Simulation summary

According to DFT (r2SCAN), AsNi2GaO6 in R3 has a magnetization M of 0.00 Bohr magnetons per atom. At the LDA+U+SOC level, CmCl3 in P63/m (under +3.6% shear between [11-20] and [1-100]) shows a magnetization M of 1.65 Bohr magnetons per atom. As measured, TiCo2Ge (L2_1, Fm-3m) has a saturation moment per atom of 0.485 μB. According to DFT (PBEsol), TiCo2Ge in Pm-3m has a magnetization M of 0.41 Bohr magnetons per atom. According to PBEsol+U, Pb2NiF6 in P-3m1 (on the lattice of Ba2NiF6) has a magnetization M of 0.22 Bohr magnetons per atom. At the LC-ωPBE level, Sr2MnWO6 in P21/c (remark: not the ground state) shows a magnetization M of 0.50 Bohr magnetons per atom. According to DFT (PBEsol), LuVNO in P4/mmm (+4.5% biaxial strain in the (001) plane) has a magnetization M of 0.00 Bohr magnetons per atom. According to HLE16, CuGeF4 in C2/c has a magnetization M of 0.17 Bohr magnetons per atom. According to DFT (PBEsol), Pt3FePdNi3 in P4mm has a magnetization M of 0.76 Bohr magnetons per atom. According to PBEsol+SOC, CdNiO2 in Pmmm (keeping the MgNiO2 lattice) has a magnetization M of 0.00 Bohr magnetons per atom. According to DFT (LDA), RuCo in Pmma has a magnetization M of 0.27 Bohr magnetons per atom. At the DFT (PBEsol) level, PuCoC2 in Amm2 ((001)-plane biaxial strain: +2.25%) shows a magnetization M of 1.20 Bohr magnetons per atom. At the TM level, CeGa in Cmcm shows a magnetization M of 0.51 Bohr magnetons per atom. According to HISS, ordered Hf0.5Ti0.5VSeTe3 in P1 (keeping the HfTiZr2Se2Te6 lattice) has a magnetization M of 0.30 Bohr magnetons per atom. At the r2SCAN+D3(BJ) level, HfVSn2S8 in P3m1 shows a magnetization M of 0.08 Bohr magnetons per atom. According to DFT (PBEsol), ErIrSi3 in I4mm (uniaxial [001] strain of +1.6%) has a magnetization M of 0.50 Bohr magnetons per atom. As measured, Fe3Si (Fm-3m) has a saturation moment per atom of 1.21 μB (D0_3 (AlFe3 type), 6.5 K). At the r2SCAN+rVV10 level, gupeiite (triiron silicide) shows a magnetization M of 1.61 Bohr magnetons per atom.